According to HSE06-D3(BJ)//r2SCAN+rVV10, the reaction Si(nPr)(OMe)3 → Si(nPr)(OMe)2* + OMe* (Si(nPr)(OMe)3 = trimethoxy(propyl)silane) on amorphous Ta2O5 with 4.7 OH per nm² (1.27 nm² cell) (remark: not checked against measurements; one patch of a glass that a learned potential made; the slab has a lower form) has a reaction energy from the separated reactants to the adsorbed products, with the surface annealed of -1.59 eV. At the rev-vdW-DF2 on r2SCAN+rVV10 geometries level, the reaction Sn-O + HF → Sn-F + H-O of one molecule with one Sn-O bond in SnO₂ glass (lowest of all such bonds tested) (remark: the same calculation in r2SCAN+rVV10 missed its lab check on reaction energies; a learned potential made the glass; the search is unsure in glasses with a metal; the attacked bond doesn't fully break) shows a reaction energy relative to the gas-phase molecule and the pristine glass (negative = exothermic) of -1.29 eV. At the r2SCAN+rVV10//rev-vdW-DF2 level, the surface reaction Mo(NH₂)(HI)I(ads) → Mo(NH₂)I(ads) + HI(ads) on Mo/N-terminated β-Mo₂N(001) (remark: this method puts whole depositions too far uphill; the program warned about an electronic state) shows a ΔE_rxn (species adsorbed separately) of -0.05 eV. According to rev-vdW-DF2//r2SCAN+rVV10, the reaction Mo(PhEt)2 → C16H19Mo* + H* (by C-H scission; Mo(PhEt)2 = bis(ethylbenzene)molybdenum) at a full inhibitor layer of aniline (bound by aniline → C6H6N* + ½ H2; 2.6 per nm²) on clean molybdenum (110) surface (1.54 nm² surface unit cell) (remark: not checked against measurements; a spectator ligand has slipped on or left its metal; a structure isn't fully relaxed; other bonds change too; the inhibitors move aside, over an unknown barrier) has a reaction energy with the products still adsorbed, referenced to the separated reactants of 0.17 eV. At the HSE06-D3(BJ)//r2SCAN+rVV10 level, the reaction O-H* + Hf(MeCp)2Me2 → O-Hf(MeCp)Me2* + MeCpH (Hf(MeCp)2Me2 = dimethylbis(methylcyclopentadienyl)hafnium) at a full inhibitor layer of butanethiol (bound by BuSH + OH* → C4H9S* + H2O; 3.3 per nm²), less one molecule per cell, on a-HfO₂ with a surface OH coverage of 6.7 per nm² (1.19 nm² surface unit cell) (remark: not checked against measurements; one patch of a glass that a learned potential made) shows a reaction energy with the products still adsorbed, referenced to the separated reactants of -1.08 eV. At the optB88-vdW//rev-vdW-DF2 level, the surface reaction SiCl₂F* → SiCl₂* + F* on the Ni-terminated δ-Ni₂Si(100) surface (axes b < a < c) (remark: not checked against measurements) shows a ΔE_rxn (species adsorbed separately) of 0.69 eV. According to RPBE//r2SCAN+rVV10, the reaction pyridine → C5H4N* + H* (by C-H scission) on clean copper (111) surface (0.88 nm² surface unit cell) (remark: not checked against measurements) has a reaction energy with the products still adsorbed, referenced to the separated reactants of 0.78 eV. At the optB88-vdW//rev-vdW-DF2 level, the reaction TiCpCl* → TiCl* + (Cp)* on N/Ti-terminated TiN(100) (remark: this method puts whole depositions too far uphill) shows a ΔE_rxn (species adsorbed separately) of 1.86 eV. At the RPBE//rev-vdW-DF2 level, the H-transfer step from adsorbed CH₃CC to the Ru(0001) surface, CH₃CC* → CH₂CC* + H* (remark: not checked against measurements) shows a ΔE_rxn (species adsorbed separately) of 0.34 eV. At the rev-vdW-DF2 level, the reaction AlCpI* → AlI* + (Cp)* on Al/Ir-terminated IrAl(110) (remark: this method puts whole depositions too far uphill) shows a ΔE_rxn (species adsorbed separately) of 0.22 eV. According to r2SCAN+rVV10, the reaction 2 As (top layer) → As2(g) + a dimer vacancy (desorption of a group V dimer) at the two atoms of one dimer (bare As and bare As) on clean Si(001)-(2×1) surface with As as the topmost atomic layer (surface cell area 2.36 nm²) (remark: not checked against measurements; for the first to leave a perfect terrace; its electronic state is in doubt) has a ΔE_rxn (separated products) of 6.53 eV. At the optB88-vdW//r2SCAN+rVV10 level, the reaction iPrOH → OiPr* + H* (by O-H scission, opening one of the surface's Si-N bonds; iPrOH = isopropanol) on NH₂/NH-terminated amorphous Si₃N₄ (4.3 NH₂/nm², 4.3 NH/nm²) (1.16 nm² surface unit cell) (remark: not checked against measurements; its edge-sharing tetrahedra may be unusually reactive; one patch of a glass that a learned potential made; the slab has a lower form) shows a reaction energy with the products still adsorbed, referenced to the separated reactants of -1.20 eV. According to RPBE//rev-vdW-DF2, the reaction CH3C(CH2)CH2* → tmm* + H* on Si-terminated tetragonal MoSi2(112) (tmm: trimethylenemethane) (remark: not checked against measurements) has a ΔE_rxn (species adsorbed separately) of -0.27 eV. At the optB88-vdW//rev-vdW-DF2 level, AlH₂F* → AlH₂* + F* on the Al-terminated Al₃Ta(110) surface (remark: this method puts whole depositions too far uphill) shows a ΔE_rxn (species adsorbed separately) of 0.66 eV. According to RPBE//rev-vdW-DF2, *Al(N(CH₃)₂)3Br → *Al(N(CH₃)₂)2Br + *N(CH₃)₂ on Al₃Ti(110) (Al-terminated) (remark: this method puts whole depositions too far uphill) has a ΔE_rxn (species adsorbed separately) of -1.13 eV. According to r2SCAN+rVV10//rev-vdW-DF2, the reaction cyclo[CH2CH2CH2CH2CH2CH2CHCH]* → cyclo[CH2CH2CH2CHCH2CH2CHCH]* + H* on Al-terminated θ-CuAl2(001) (remark: not checked against measurements) has a ΔE_rxn (species adsorbed separately) of 0.73 eV. At the RPBE//rev-vdW-DF2 level, the reaction hfac* + HCOOH* → Hhfac* + HCOO* on Rh(211) (Hhfac: hexafluoroacetylacetone (enol), hfac: hexafluoroacetylacetonate) (remark: not checked against measurements) shows a ΔE_rxn (species adsorbed separately) of -0.98 eV. At the rev-vdW-DF2 level, the reaction NBN* → BN* + N* on Ir(211) (remark: not checked against measurements) shows a ΔE_rxn (species adsorbed separately) of -1.02 eV. According to rev-vdW-DF2, the reaction HCHO* → HCO* + H* on Al/Rh-terminated RhAl(110) (remark: not checked against measurements) has a ΔE_rxn (species adsorbed separately) of -0.23 eV. At the HSE06-D3(BJ)//r2SCAN+rVV10 level, the etch step (*Si)SiCl3 → *SiCl + SiCl2(g) (SiCl2 leaving; once the site has reacted with 2 HCl) on Si(110) with a monolayer of H (one on each outermost Si atom) (1.25 nm² supercell) (remark: r2SCAN+rVV10 missed its lab check on desorption; may include the relief of strain in an etched pit) shows a ΔE_rxn (to separated products) of -0.06 eV. According to PBE0-D3(BJ) on r2SCAN+rVV10 geometries, the reaction Si-N + HF → Si-F + H-N of one molecule with one Si-N bond in Si₄O₅N₂ glass (lowest of all such bonds tested) (remark: the same calculation in r2SCAN+rVV10 missed its lab check on reaction energies; a learned potential made the glass) has a reaction energy relative to the gas-phase molecule and the pristine glass (negative = exothermic) of -2.84 eV. At the optB88-vdW//rev-vdW-DF2 level, the reaction SiH2Cl2* → SiH2Cl* + Cl* on Si-terminated CoSi2(111) precovered with 6.3 CH2CHCH2 per nm² (1.12 nm² surface supercell) (remark: not checked against measurements; the surface itself rearranges; the layer rearranges into a higher form than its reference, and a lower one may exist; the search may have missed a lower arrangement of the layer) shows a ΔE_rxn (species adsorbed separately) of 0.57 eV. According to rev-vdW-DF2 on r2SCAN+rVV10 geometries, the reaction Si-C + H2O → Si-OH + H-C of one molecule with one Si-C bond in H-containing amorphous SiBCN (8 at.% H, simulated as Si₂₈B₂₄N₅₄C₈H₁₀) (lowest of all such bonds tested) (remark: the same calculation in r2SCAN+rVV10 missed its lab check on reaction energies; the glass is a bond-switching model; this glass's gap and easiest reactions may be those of defects) has a reaction energy relative to the gas-phase molecule and the pristine glass (negative = exothermic) of -1.38 eV. According to r2SCAN+rVV10//rev-vdW-DF2, the reaction Ni(iPr-dad)2* → Ni(iPr-dad)* + iPr-dad* on Al/Ni-terminated NiAl(110) (iPr-dad: 1,4-diisopropyl-1,4-diazabutadiene) (remark: this method puts whole depositions too far uphill) has a ΔE_rxn (species adsorbed separately) of -1.80 eV. At the r2SCAN+rVV10//rev-vdW-DF2 level, CH₂CCCHCHC(ads) → CHCCCHCHC(ads) + H(ads) on NiSi(111) with mixed Ni/Si termination (remark: not checked against measurements) shows a ΔE_rxn (species adsorbed separately) of -0.09 eV. According to r2SCAN+rVV10//rev-vdW-DF2, the dissociation of SiCl₂I* into SiCl₂* and I* on the Si-terminated TiSi(210) surface (lattice parameters b < c < a) (remark: not checked against measurements) has a ΔE_rxn (species adsorbed separately) of 0.00 eV. At the RPBE//rev-vdW-DF2 level, the reaction WF₆* + B* → WF₅* + BF* on the W(110) surface (remark: this method puts whole depositions too far uphill; an adsorbed state has a lower form, perhaps behind a barrier) shows a ΔE_rxn (species adsorbed separately) of -2.09 eV. According to RPBE//rev-vdW-DF2, Ta((CH₃)₃CN)(NH)* → Ta(NH)* + (CH₃)₃CN* on the N-terminated ε-TaN(10-11) surface (remark: this method puts whole depositions too far uphill) has a ΔE_rxn (species adsorbed separately) of 0.21 eV. At the r2SCAN+rVV10 level, the reaction NH2* + H* → NH3(g) (recombinative desorption) at two neighbouring top atoms (In-NH2 and Ga-H) on GaN(0001) with H background coverage around the reaction site (75% H coverage of the top-layer atoms, lateral cell area 1.05 nm²) (remark: not checked against measurements; the surface rearranged as it relaxed) shows a ΔE_rxn (separated products) of 2.18 eV, a surface reaction energy excluding product desorption of 0.28 eV and a desorption energy of the gas-phase product of 1.90 eV. At the rev-vdW-DF2 level, the decomposition of adsorbed cyclo[C(CH)CCHCHCH] to adsorbed cyclo[C(CH)CCCHCH] and adsorbed H on Si-terminated PtSi(011) (cell axes b < a < c) (remark: not checked against measurements) shows a ΔE_rxn (species adsorbed separately) of 0.51 eV. According to r2SCAN on r2SCAN+rVV10 geometries, the reaction Si-O + HF → Si-F + H-O of one molecule with one Si-O bond in SiOₓ glass (x = 1.75, simulated as Si₄₀O₇₀) (averaged over 3 representative bonds) (remark: the same calculation in r2SCAN+rVV10 missed its lab check on reaction energies; the glass is a bond-switching model; at some sites the attacked bond doesn't fully break) has a reaction energy relative to the gas-phase molecule and the pristine glass (negative = exothermic) of 0.63 eV. According to rev-vdW-DF2, the reaction cyclo[C(CH2CH3)(SiCl2)CHCHCHCH]* → (EtCp)* + SiCl2* on Ru/Si-terminated CsCl-type RuSi(110) (remark: not checked against measurements) has a ΔE_rxn (species adsorbed separately) of 0.01 eV.